Calculated properties

r²SCAN gives a (001)-oriented surface of Al₃CoMn₂ [P4/mmm, tetragonal] (outermost layer Al, subsurface Mn, Al and Co and, on the other side, outermost layer Mn, subsurface Al and Co) a mean specific surface energy of 1.89 J m-2 and a directionally averaged mean tensile surface stress f of -0.3 N/m.

r2SCAN+rVV10 with HSE06 band edges predicts that Al vacancy in Ga3AlSb4 [P-43m] (remark: further charges may be stable) has a zero-phonon line for electron capture in charge state -2 of 0.57 eV, a dFC (electron capture, initial charge state -2) of 0.16 eV, a mean phonon energy Eph for capture of an electron by the -2 charge state of 15 meV, a Huang–Rhys factor S (lower bound, electron capture, q = -2) of 11.0, a classical electron capture barrier for charge state -2 of 0.25 eV and an Eem (radiative e⁻ capture, initial charge -2) of 0.41 eV.